DFT results

iPrOH adsorbed on bare amorphous InGaZnO4, adsorbed as the whole molecule, 0.86 per square nanometre by HSE06-D3//r2SCAN+rVV10 (remark: not checked against measurements; one small patch, and a learned potential made the glass) → adsorption energy, defined as E(adsorbate/surface) − E(surface) − E(free adsorbate) -1.76 eV
gaseous TaF2Cl3⁻, doublet, anion of: trichlorodifluorotantalum by ωB97X-D3(BJ) → least positive Hirshfeld spin population of any chlorine atom 0.06, maximum Hirshfeld spin population ρ$_s$(Cl) 0.07
ZnEt2 adsorbed on amorphous HfO2 with 6.7 OH per nm², adsorbed as the whole molecule, 0.84 per square nanometre by r2SCAN+rVV10 (remark: one small patch, and a learned potential made the glass) → shortest Zn_ads–Hf_surf bond distance 3.29 Å, largest change in Zn-C bond length on adsorption 0.052 Å
OH on clean Cu(111), adsorbed as the whole molecule, 1.14 per square nanometre by r2SCAN+rVV10 → E$_{def}$(surface) 0.14 eV, ΔE$_{def}$ of the adsorbate 0.01 eV, interaction energy between the deformed adsorbate and the deformed surface -3.36 eV, adsorption energy contribution from nonlocal vdW correlation -0.13 eV, adsorption ΔZPE 0.12 eV, harmonic wavenumber of the highest-frequency adsorbate mode 3796 cm^-1
cubic BAs [F-43m], Sb on B's site by HSE06 → PL FWHM (300 K, hole capture, initial charge +1) 0.16 eV
SiCl$_3$CH$_2$CHCH$_2$* → CH$_2$CHCH$_2$* + SiCl$_3$* on Si-terminated RhSi(011) (MnP type, lattice parameters b < a < c) by RPBE//rev-vdW-DF2 (remark: the reactant is unbound in this method, so this means little) → E$_a$ from the adsorbed reactant 1.41 eV
hexagonal boron nitride, Sb on the B site by r2SCAN+rVV10 with HSE06 band edges (remark: a charge may not be stable) → highest stable charge state 2 e
reaction Mo(N(CH3)2)4* → Mo(CH3NCH2)(N(CH3)2)3* + H* on Mo(321) by rev-vdW-DF2 (remark: the barrier may be far too high, as the path may not begin at the reactant's lowest pose) → d$_{TS}$(C-H), breaking bond 1.45 Å, absolute value of the transition-state imaginary frequency, frozen slab 848 cm^-1, net Bader charge of the adsorbate at the transition state -1.07 e, ZPE correction to the forward barrier -0.14 eV
C at the coincidence interface of Ir(111) with two sheets of graphene, one solute atom per 0.83 nm², matched at 13:16 surface cells, rotated by 13.9°, graphene strained by -0.5% and -0.5% by RPBE+D4 (remark: the same calculation in r2SCAN missed its lab check; an idealized interface, with no sites tried inside the graphene) → solute-induced change in the work of separation per solute atom in the Rice-Wang model, solute on the Ir side after fracture (negative = embrittling) -0.14 eV
amorphous Si$_3$N$_4$ film surface with NH$_2$ and NH site densities of 4.3 and 4.3 nm⁻², respectively, reaction [C2F3O2]* + HfCl4 → Cl* + [C2F3O2]HfCl3 at a full inhibitor layer of CF3COOH (bound by CF3COOH + NH2* → C2O2F3* + NH3; 3.4 per nm²), less one molecule per cell,, in-plane cell area 1.16 nm², pressure of the gas 10 Pa by transition-state theory on optB88-vdW//r2SCAN+rVV10 (remark: not checked against measurements; its edge-sharing tetrahedra may be unusually reactive; one patch of a glass that a learned potential made; the slab has a lower form; with estimated vibrations) → log10 of the first-order rate constant for reaction of the adsorbed species, in s⁻¹, at 250 °C -5.3
reaction Ru(Me-amd)2(CO)2* + H* → Ru(Me-amd)(CO)2* + HMe-amd* on Ru(0001) precovered with 10.1 H per nm², 1.59 nm² cell, HMe-amd: N,N'-dimethylacetamidine, Me-amd: N,N'-dimethylacetamidinate by optB88-vdW//rev-vdW-DF2 (remark: the same calculation in rev-vdW-DF2 missed its lab check on clean surfaces' barriers; the search may have missed a lower arrangement of the layer; the barrier may be too low, as DFT didn't follow the whole path; DFT didn't follow the whole path) → barrier height from the separately adsorbed reactants 0.83 eV
wurtzite-type Al$_{0.67}$Sc$_{0.33}$N with boron substituted on 8.33% of the cation sites, (0001) layer biaxially strained by 0%, one Al$_{28}$Sc$_{16}$B$_4$N$_{48}$ quasirandom cell, no configurational averaging by r²SCAN (remark: the same calculation in r2SCAN+rVV10 missed its lab check) → ε∞ (E ⊥ c) 5.09, ε∞ (E ∥ c) 5.32
zircon-type hafnium(IV) silicate, O-site vacancy neighboring a Si-on-Hf antisite, Cs-symmetric defect, net charge +2 by HSE06 at r2SCAN's lattice → ⟨d(Si–O)⟩ (defect Si, 6 neighbors, 96-site cell) 1.867 Å
pair of neutral N and Rh atoms in vacuum, zero of energy at infinitely separated atoms, lowest electronic state obtained by scalar-relativistic MP2 (remark: not checked against measurements; far from CCSD(T), as second order isn't enough) → V(r = 1.3 Å) -1.234 eV, V(r = 1.4 Å) -4.240 eV, V(r = 1.5 Å) -5.665 eV
Ta$_4$N$_5$ [I4/m, no. 87], Si on the Ta site by PBEsol on r2SCAN geometries (remark: not checked against measurements) → E$_{sol}$(Si), μ_Si = E$_{bulk}$(Si), μ_Ta = E$_{bulk}$(Ta) 2.61 eV
H loss from cyclo[CCHCHCHCHCH]* to the surface, giving cyclo[CCCHCHCHCH]* + H*, on Rh(211) by harmonic transition-state theory on rev-vdW-DF2 (remark: this method missed its lab check on barriers) → log10 of the forward rate coefficient in s⁻¹ at 200 °C 6.4, log10 of the forward rate coefficient in s⁻¹ at 300 °C 7.6, log10 of the forward rate coefficient in s⁻¹ at 400 °C 8.4, common logarithm of the rate constant of the back reaction in s⁻¹ per site, at 300 °C and unit coverages 7.6
cubic diamond (carbon), Cu on a lattice site, charge +1, spin 1, about C3v symmetry, nucleus: C with 4 C at 1.54 to 1.56 Å, 2.95 Å from the atom with the most spin, mean of 3 alike by HSE06 → isotropic ¹³C hyperfine coupling constant 3.59 MHz, ¹³C anisotropic hyperfine parameter b (A∥ = a + 2b) -0.50 MHz, spin density integrated over the atom's Voronoi cell 0.012 electrons, spin-up minus spin-down s occupation in the atom's PAW sphere 0.001 electrons, integrated p spin density inside the atomic PAW sphere 0.008 electrons
Si-C bond breaking by HF$_2$⁻ in the water-solvated Si(OH)F$_2$-CH$_3$ cluster model of a low-permittivity organosilicate, with 3 extra explicit water molecules and 1 M etchant, via an associative route by r2SCAN-D4/SMD//B3LYP-D4 (remark: this method missed its lab check; B3LYP-D4 and ωB97M-V disagree, so the saddle may be misplaced) → overall free-energy barrier ΔG‡ (25 °C, largest climb from the reactants or any earlier minimum) 108.0 kJ/mol, log₁₀(k$_{TST}$/s⁻¹) per bond (25 °C, [etchant] = 1 M) -6.1
amorphous In-Zn-O with In:Zn = 1:1, In atom (neighbours O at 2.09, 2.12, 2.19, 2.28 and 2.32 Å; nearest metal Zn at 2.91 Å; 2.0 Å from the defect) at an O vacancy (charge +1; the missing O was bonded to 2 In and 1 Zn; nearest metals In at 1.9 Å, In at 2.0 Å, Zn at 2.1 Å, Zn at 3.4 Å and Zn at 3.4 Å) by LAK on r2SCAN geometries (remark: not checked against measurements; a learned potential made the glass; it may ionize in a larger cell; the isotropic part lacks core polarization; this form is never the stable one in HSE06) → A$_{iso}$(¹¹⁵In) 529 MHz, smallest-magnitude principal value of the ¹¹⁵In hyperfine tensor 499 MHz, A$_{mid}$(¹¹⁵In) (hyperfine principal value of intermediate magnitude) 504 MHz, ¹¹⁵In hyperfine coupling tensor principal component (largest in magnitude) 584 MHz
C$_2$H$_6$ adsorbed at the Ni-terminated (100) face of δ-Ni$_2$Si, with axes b < a < c by rev-vdW-DF2 (remark: this method missed its lab check on binding energies) → free energy of adsorption with harmonic vibrational contributions at 200 °C and 10 Pa 0.65 eV, free energy of adsorption with harmonic vibrational contributions at 300 °C and 10 Pa 0.85 eV, free energy of adsorption with harmonic vibrational contributions at 400 °C and 10 Pa 1.06 eV
amorphous mixed oxide of indium, gallium and zinc in the atomic proportions 5:1:6, Zn atom (with a share of the trapped electrons; neighbours O at 1.97, 1.97 and 2.00 Å; nearest metal In at 2.56 Å; 2.48 Å from the defect) at an O vacancy holding one H (charge -1; as H on metal; the missing O was bonded to 2 In and 2 Zn; nearest metals Zn at 1.9 Å, In at 2.1 Å, In at 2.1 Å, Zn at 2.5 Å and In at 3.2 Å) by r2SCAN ΔSCF (remark: not checked against measurements; a learned potential made the glass; it may ionize in a larger cell; metals trap two of the electrons, and in HSE06 such forms are almost never as stable as charge +1; without the cell's charged background, about 0.2 eV higher per unit of positive charge) → Zn 2p core-level shift (CLS) from the mean Zn binding energy in the pristine film 0.00 eV
3C-SiC (F-43m) with In on 0.926% of the C sites (4.5×10²⁰ cm⁻³), periodic array of neutral dopants, at the undoped r2SCAN lattice, no spin-orbit coupling by r²SCAN (remark: not checked against measurements) → net magnetic moment per dopant 1 Bohr magnetons, In magnetic moment 0.21 Bohr magnetons, mag. moment on the atoms bonded to In 0.18 Bohr magnetons
gaseous Si(OH)2(OEt)2, name: diethoxydihydroxysilane by r2SCAN-D4//ωB97X-D3(BJ) (remark: not checked against measurements) → ionization energy without geometry relaxation 9.51 eV, IP_ad 9.04 eV
α-cristobalite SiO$_2$(101) with 4.9 Q³ silanols/nm², O atom (bonded to V; accepting an H bond from O) of intact adsorbed VOCl3, surface concentration Γ = 0.61 nm⁻² by r2SCAN ΔSCF on r2SCAN+rVV10 geometries (remark: not checked against measurements) → chemical shift ΔE$_b$ of the oxygen 1s binding energy relative to oxygen bonded to vanadium in VOCl$_3$ vapour -0.89 eV, initial-state term of ΔE$_B$(O 1s) relative to O attached to V in VOCl$_3$ gas -0.05 eV, final-state term of ΔBE(O 1s) vs. gas-phase VOCl$_3$ (reference O bonded to V) -0.84 eV
SrIn$_4$ [I4/mmm, no. 139] by r²SCAN → lattice parameter a 4.912 Å, c-axis length 12.114 Å
monoclinic ZrO2 [P21/c], Co on Zr's site, net spin 5 μB at charge +2 and 4 μB at charge +1 by DD-r2SCAN (remark: the same atoms are lower as another defect; the spin is unsure; such values missed their lab check) → effective vibrational quantum ħΩ at charge +2 along the generalized coordinate Q between charge states +2 and +1 35 meV, reorganisation energy λ for q = +1, starting at the q = +2 equilibrium geometry 1.26 eV, Huang–Rhys factor S for relaxation in charge state +1 from the geometry of charge state +2 29, effective vibrational quantum ħΩ at charge +1 along the generalized coordinate Q between charge states +2 and +1 39 meV, emission FWHM at 0 K for electron capture in charge state +2 0.57 eV
zinc-blende Si$_{0.5}$Ge$_{0.5}$, Si-site vacancy neighboring P on the Si site, an ordered alloy, charge 0, spin 1/2, about C1 symmetry, nucleus: P with 4 Ge at 2.38 to 2.44 Å, part of the defect, 4.58 Å from the atom with the most spin by DD-PBE0 on HSE06 geometries (remark: the ground state is unsure) → spin density integrated over the atom's Voronoi cell 0.003 electrons
vacuum-separated HfO$_2$ (101) slab containing 6 cation planes and constructed from the tetragonal structure (space group P42/nmc), hkl for a 3.6 × 3.6 × 5.2 Å cell, adsorbate-free, 1 Hf → Ba substitution + 1 O vacancy per 45 Å² cell, Ba in cation layer 1 from the surface by r2SCAN+rVV10 (remark: not checked against measurements; the doped film is only metastable) → mean effective coordination number (ECoN) of Ba 6.6, average Ba–ligand distance in the first coordination shell 2.617 Å, average Bader charge on the barium atoms 1.59 e, shortest Ba–V_O distance 4.14 Å, mean bond-vector change far from the dopant atoms 0.01 Å
a free-standing (001) film of 3 cation layers cut from β (C2/m) Ga2O3, indexed on a 12.2 × 3.0 × 5.8 Å cell, bare by r2SCAN+rVV10 (remark: not checked against measurements; it may have no barrier to the lower form; only metastable) → average bond length d$_{avg}$ of O coordinated to 2 metal atoms at the surface with higher E$_{vac}$ 1.80 Å, average net Bader charge of O with 2 cation neighbors at the face with the higher E$_{vac}$ -1.21 e, average bond length d$_{avg}$ of O coordinated to 3 metal atoms at the surface with higher E$_{vac}$ 1.88 Å, average net Bader charge of O with 3 cation neighbors at the face with the higher E$_{vac}$ -1.30 e
monoclinic (P21/c) Hf0.5Zr0.5O2 with Sc on 6.25% of the cation sites, compensating vacancies on 1.56% of the O sites and uncompensated vacancies on 3.12% of the O sites, stress-free, one quasi-random Hf15Zr15Sc2O61 cell by LDA (remark: not checked against measurements) → energy difference from the polar Pca2_1 phase, E − E(Pca2_1) -30.1 meV per formula unit
InGaZnO$_4$ (R3m) with [H_O] = 7.7×10²⁰ cm⁻³ (1.56% of all O sites), crystal with Ga and Zn in separate layers, periodic array of neutral dopants, site beside 1 Ga and 3 Zn, at the undoped r2SCAN lattice, no spin-orbit coupling by TASK on r2SCAN geometries (remark: the same calculation in HSE06 missed its lab check) → cc component of the optical mass tensor for undoped host bands rigidly filled to the same electron density 0.414 m0, Drude effective mass transverse to the c axis of the dopant-free host with the same number of electrons in rigid bands 0.396 m0
amorphous mixed oxide of indium, gallium and zinc in the atomic proportions 3:1:2, O atom (bonded to 1 In, 1 Ga and 2 Zn at 1.87 to 2.17 Å), melt-quench model no. 3, without defects by HSE06 on r2SCAN geometries (remark: such values missed their lab check; a learned potential made the glass) → C_Q (e²qQ/h) of ¹⁷O 2.58 MHz